Calculated properties

Q: What does DFT-r2SCAN give for orthorhombic Mn₃Co₄SiC (Pmmm, no. 47)?
A: The ρ_calc is 7.47 g/cc, the cohesive energy Ec is 4.73 eV atom⁻¹ and the density of states at the Fermi level is 0.45 per eV per atom.

Task: estimate the DFT-r2SCAN result for orthorhombic CaReO₃ (Cmcm, no. 63).
Answer: ρ_calc 6.60 g/cc and cohesive energy Ec 5.99 eV atom⁻¹

Task: estimate the r2SCAN+D4 result for cooperite (platinum(II) sulfide).
Answer: ρ_calc 10.20 g/cc and formation energy with respect to competing phases -119 meV/atom
When it is measured, the density is 10.04 g/cm³ (cooperite, tetragonal).

Task: estimate the r2SCAN+rVV10 result for rhombohedral thorium nitride fluoride (R3̄m, no. 166).
Answer: ρ_calc 9.44 g/cc, formation energy with respect to competing phases -117 meV/atom and cohesive energy Ec 7.19 eV atom⁻¹

Task: estimate the r2SCAN+U result for kotoite-type nickel orthoborate.
Answer: ρ_calc 4.86 g/cc and formation energy with respect to competing phases -11 meV/atom

Task: estimate the DFT-r2SCAN result for monoclinic NaVWO₆ (Cm, no. 8).
Answer: ρ_calc 5.08 g/cc, formation energy with respect to competing phases 14 meV/atom and cohesive energy Ec 5.82 eV atom⁻¹

Q: What does DFT-r2SCAN give for tetragonal HfV₂Ga₄ (I4/mmm, no. 139)?
A: The ρ_calc is 8.79 g/cc and the density of states at the Fermi level is 0.30 per eV per atom.

Task: estimate the DFT-r2SCAN result for cubic magnesium germanide.
Answer: ρ_calc 3.12 g/cc, formation energy with respect to competing phases -101 meV/atom and cohesive energy Ec 2.79 eV atom⁻¹
As measured, it has a density of 3.09 g/cm³ (cubic).